DFT results

[r2SCAN] FeCoSn2(100) (P2/m, monoclinic), a half-occupied layer of Fe termination above Co: outward shift δz of outer Fe atoms with respect to mid-slab = -0.22 angstrom
[r2SCAN] CeY3S6(100) (P21/m, monoclinic), Ce termination above S: surface energy σ = 1.08 J/m²
[r2SCAN] wurtzite ZnO (P63mc), Na on Zn's site next to a vacancy of O: (+1/-1) thermodynamic transition level above the valence band edge = 1.19 eV
[r2SCAN] Ni2RhS4(001) (Imma, orthorhombic), Ni termination above 2 S: work function Φ = 5.55 eV
[r2SCAN] Hf2MnFe3 (R-3m), (0001) surface, ending in Hf over Mn: work function Φ = 4.01 eV
[HSE06] C12H24MgO2(010) (P-1, triclinic), H (out of H2C) termination above H (out of 4 H), H, a half-occupied layer of C, a half-occupied layer of C, 3 H (out of 4 H), H, HC (out of H2C) and H2C, from the bulk band edges: valence band maximum below the vacuum level = 4.00 eV
[r²SCAN+rVV10 with HSE06 band edges] CsErCdTe3 (Cmcm, orthorhombic), Cd vacancy (remark: 4f levels left out): (-1/-2) thermodynamic transition level above the valence band edge = 0.77 eV, (-1/-2) thermodynamic transition level below the conduction band edge = 1.43 eV
[r²SCAN with HSE06 band edges] magnesium monosulfide (MgS) (R3m, rhombohedral), P substitutional on S, 3a (0, 0, 0.31), allowed μi giving the lowest defect ΔHf: defect formation enthalpy with the Fermi energy at midgap = 1.50 eV